## monoclinic As₂Se₃ (space group P2₁/c), As-site Pd (Pd_{As}), 4e Wyckoff site, 3 Se neighbours, mean distance 2.42 Å
r2SCAN+rVV10 results
Bader charge of the Pd atom in charge state +1: 0.26 e
Bader charge of the Pd atom in charge state 0: 0.29 e
Bader charge of the Pd atom in charge state -3: 0.06 e

## HfZrO₄ (space group Cmmm), Hf-site Pd (Pd_{Hf})
r2SCAN meta-GGA results
Bader charge of the Pd atom in charge state 0: 1.56 e
Bader charge of the Pd atom in charge state -1: 1.35 e
Bader charge of the Pd atom in charge state -2: 1.13 e
Bader charge of the Pd atom in charge state -3: 0.70 e
Bader charge of the Pd atom in charge state -4: 0.12 e

## c-BN, B-site Pd (Pd_{B})
r2SCAN meta-GGA results
remark: this charge state isn't settled
Bader charge of the Pd atom in charge state +1: 0.93 e